## Li4Be3ZnSb4 (space group I-42m), interstitial H
r2SCAN, against HSE06's band edges results
defect's donor level, below the conduction-band bottom: 1.18 eV
defect's acceptor level, above the valence-band top: 0.18 eV
defect's deepest level, from the nearer band edge: 0.18 eV
formation energy of interstitial H⁺ at the valence-band top: 1.81 eV

## SnCaBa₂Te₄ (space group P2/m), interstitial H atom
r2SCAN, against HSE06's band edges results
defect's donor level, below the conduction-band bottom: 1.27 eV
defect's acceptor level, above the valence-band top: 0.85 eV
defect's deepest level, from the nearer band edge: 0.85 eV
formation energy of interstitial H⁺ at the valence-band top, from H2 gas: 0.85 eV

## MoSeBr (space group F4̄3m), interstitial H atom
r2SCAN+rVV10, against HSE06's band edges results
defect's donor level, below the conduction-band bottom: 0.66 eV
defect's acceptor level, above the valence-band top: 1.06 eV
defect's deepest level, from the nearer band edge: 0.66 eV
formation energy of interstitial H⁺ at the valence-band top: 1.20 eV

## TeSe₂ (space group C2), interstitial H atom
r2SCAN+rVV10, against HSE06's band edges results
defect's donor level, below the conduction-band bottom: 0.57 eV
defect's acceptor level, above the valence-band top: 0.75 eV
defect's deepest level, from the nearer band edge: 0.57 eV
formation energy of interstitial H⁺ at the valence-band top: 0.97 eV

## Be₂GeSiAs₄ (space group I4̄), interstitial H atom
r2SCAN, against HSE06's band edges results
defect's donor level, below the conduction-band bottom: 0.50 eV
defect's acceptor level, above the valence-band top: 0.75 eV
defect's deepest level, from the nearer band edge: 0.50 eV
formation energy of interstitial H⁺ at the valence-band top, from H2 gas: 1.44 eV

## Si₄O₇ (space group C2/c), interstitial Na atom
r2SCAN, against HSE06's band edges results
defect's donor level, below the conduction-band bottom: 1.52 eV
defect's deepest level, from the nearer band edge: 1.52 eV

## InAgGeSe₂S₂ (space group C2), Ga substitutional on Ge
r2SCAN, against HSE06's band edges results
defect's donor level, below the conduction-band bottom: 1.78 eV
defect's acceptor level, above the valence-band top: 0.52 eV
defect's deepest level, from the nearer band edge: 0.52 eV
peak energy of the acceptor's emission: 1.52 eV
defect's classical barrier to capture: 2.10 eV

## AlSbO₄ (space group I4₁md), interstitial F atom
r2SCAN, against HSE06's band edges results
defect's donor level, below the conduction-band bottom: 1.29 eV
defect's acceptor level, above the valence-band top: 2.16 eV
defect's deepest level, from the nearer band edge: 1.29 eV

## Li4Ba3Cu2Ge2SiS12 (space group C2), P on S's site
r2SCAN, against HSE06's band edges results
defect's donor level, below the conduction-band bottom: 2.72 eV
defect's acceptor level, above the valence-band top: 1.53 eV
defect's deepest level, from the nearer band edge: 1.53 eV
defect's classical barrier to capture: 1.34 eV

## chalcopyrite AlAgS₂ (space group I4̄2d), Mg substitutional on Al
r2SCAN+rVV10, against HSE06's band edges results
defect's donor level, below the conduction-band bottom: 3.16 eV
defect's acceptor level, above the valence-band top: 0.26 eV
defect's deepest level, from the nearer band edge: 0.26 eV

## Zr₂ON₂ (space group C2/m), interstitial H atom
r2SCAN, against HSE06's band edges results
defect's donor level, below the conduction-band bottom: 0.57 eV
defect's deepest level, from the nearer band edge: 0.57 eV
defect's acceptor level, above the valence-band top: 2.32 eV
formation energy of interstitial H⁺ at the valence-band top: -0.89 eV

## Mg3ZnO4 (space group Cm), O vacancy
r2SCAN, against HSE06's band edges results
defect's donor level, below the conduction-band bottom: 2.18 eV
defect's deepest level, from the nearer band edge: 2.18 eV

## ZnCu₂SiSe₄ (space group P4̄2₁m), interstitial H atom
r2SCAN, against HSE06's band edges results
defect's donor level, below the conduction-band bottom: 0.88 eV
defect's acceptor level, above the valence-band top: 0.76 eV
defect's deepest level, from the nearer band edge: 0.76 eV
formation energy of interstitial H⁺ at the valence-band top: 0.96 eV

## BaCuZnPTe (space group Pnma), interstitial H
r2SCAN, against HSE06's band edges results
defect's donor level, below the conduction-band bottom: 0.30 eV
defect's acceptor level, above the valence-band top: 0.71 eV
defect's deepest level, from the nearer band edge: 0.30 eV
formation energy of interstitial H⁺ at the valence-band top: 0.82 eV

## alpha-AgSbS₂ (space group C2/c), Pd substitutional on Ag
r2SCAN+rVV10, against HSE06's band edges results
defect's donor level, below the conduction-band bottom: 1.04 eV
defect's acceptor level, above the valence-band top: 1.22 eV
defect's deepest level, from the nearer band edge: 0.95 eV
peak energy of the acceptor's emission: 0.57 eV
defect's classical barrier to capture: 0.18 eV

## K2MgSbI (space group P4/nmm), interstitial H
r2SCAN, against HSE06's band edges results
defect's donor level, below the conduction-band bottom: 0.93 eV
defect's acceptor level, above the valence-band top: 0.86 eV
defect's deepest level, from the nearer band edge: 0.86 eV
formation energy of interstitial H⁺ at the valence-band top, from H2 gas: 0.92 eV

## Be₄ZnTe₅ (space group R3m), interstitial H atom
r2SCAN, against HSE06's band edges results
defect's donor level, below the conduction-band bottom: 1.89 eV
defect's acceptor level, above the valence-band top: 0.56 eV
defect's deepest level, from the nearer band edge: 0.56 eV
formation energy of interstitial H⁺ at the valence-band top, from H2 gas: 1.64 eV

## Tm₂SrO₄ (space group Cmcm), interstitial H atom
r2SCAN, against HSE06's band edges results
remark: 4f levels left out
defect's donor level, below the conduction-band bottom: 0.81 eV
defect's acceptor level, above the valence-band top: 4.00 eV
defect's deepest level, from the nearer band edge: 0.81 eV
formation energy of interstitial H⁺ at the valence-band top, from H2 gas: -2.18 eV

## Sc₂SrO₄ (space group Cmcm), N substitutional on O
r2SCAN, against HSE06's band edges results
defect's donor level, below the conduction-band bottom: 3.58 eV
defect's deepest level, from the nearer band edge: 1.79 eV
defect's acceptor level, above the valence-band top: 1.79 eV
defect's classical barrier to capture: 0.52 eV
peak energy of the acceptor's emission: 1.54 eV

## Al₃GaN₄ (space group I4̄2m), interstitial Li atom
a hydrogen-like model (on r2SCAN's band mass) results
remark: a hydrogen-like estimate
defect's donor level, below the conduction-band bottom: 0.08 eV
defect's deepest level, from the nearer band edge: 0.08 eV

## CdCa₂SrS₄ (space group Cmmm), Na substitutional on Ca
r2SCAN, against HSE06's band edges results
defect's donor level, below the conduction-band bottom: 3.31 eV
defect's acceptor level, above the valence-band top: 0.33 eV
defect's deepest level, from the nearer band edge: 0.33 eV

## Mg3WO6 (space group R3), interstitial Cl
r2SCAN, against HSE06's band edges results
defect's donor level, below the conduction-band bottom: 2.24 eV
defect's acceptor level, above the valence-band top: 2.58 eV
defect's deepest level, from the nearer band edge: 2.24 eV

## CdYCsS₃ (space group Cmcm), P substitutional on S
r2SCAN+rVV10, against HSE06's band edges results
defect's donor level, below the conduction-band bottom: 2.40 eV
defect's acceptor level, above the valence-band top: 1.59 eV
defect's deepest level, from the nearer band edge: 1.59 eV
peak energy of the acceptor's emission: 1.52 eV
defect's classical barrier to capture: 0.88 eV

## luzonite-type AlGa₃As₄, interstitial H atom
r2SCAN+rVV10, against HSE06's band edges results
defect's donor level, below the conduction-band bottom: 0.91 eV
defect's acceptor level, above the valence-band top: 0.83 eV
defect's deepest level, from the nearer band edge: 0.83 eV
formation energy of interstitial H⁺ at the valence-band top: 1.37 eV

## rhombohedral AlNdO₃, interstitial Ni atom
r2SCAN, against HSE06's band edges results
remark: 4f levels left out
defect's donor level, below the conduction-band bottom: 1.15 eV
defect's deepest level, from the nearer band edge: 2.67 eV

## CdMgS₂ (space group Pna2₁), P substitutional on S
r2SCAN+rVV10, against HSE06's band edges results
defect's donor level, below the conduction-band bottom: 2.47 eV
defect's acceptor level, above the valence-band top: 1.46 eV
peak energy of the acceptor's emission: 1.45 eV
defect's classical barrier to capture: 1.16 eV

## HfMgO₃ (space group R3c), interstitial Cl atom
r2SCAN, against HSE06's band edges results
defect's donor level, below the conduction-band bottom: 4.80 eV

## Se₆S (space group C2), interstitial H atom
r2SCAN+rVV10, against HSE06's band edges results
remark: relaxed again to a b axis 14% shorter than its try's
defect's donor level, below the conduction-band bottom: 1.21 eV
defect's acceptor level, above the valence-band top: 0.71 eV
defect's deepest level, from the nearer band edge: 0.71 eV
formation energy of interstitial H⁺ at the valence-band top: 0.90 eV

## Zn3BeTe4 (space group Pmn21), interstitial H
r2SCAN+rVV10, against HSE06's band edges results
defect's donor level, below the conduction-band bottom: 1.87 eV
defect's acceptor level, above the valence-band top: 0.75 eV
defect's deepest level, from the nearer band edge: 0.75 eV
formation energy of interstitial H⁺ at the valence-band top: 1.42 eV

## cinnabar (HgS) (space group P3₁21), interstitial H atom
r2SCAN+rVV10, against HSE06's band edges results
defect's donor level, below the conduction-band bottom: 0.21 eV
defect's acceptor level, above the valence-band top: 2.00 eV
defect's deepest level, from the nearer band edge: 0.21 eV

## TiAlAcSrO₆ (space group F4̄3m), interstitial Au atom
r2SCAN, against HSE06's band edges results
defect's donor level, below the conduction-band bottom: 0.82 eV
defect's acceptor level, above the valence-band top: 3.68 eV
defect's deepest level, from the nearer band edge: 2.25 eV

## AlGaBe₂SbAsTe₂ (space group R3m), interstitial H atom
r2SCAN+rVV10, against HSE06's band edges results
defect's donor level, below the conduction-band bottom: 1.29 eV
defect's acceptor level, above the valence-band top: 0.06 eV
defect's deepest level, from the nearer band edge: 0.06 eV
formation energy of interstitial H⁺ at the valence-band top: 1.69 eV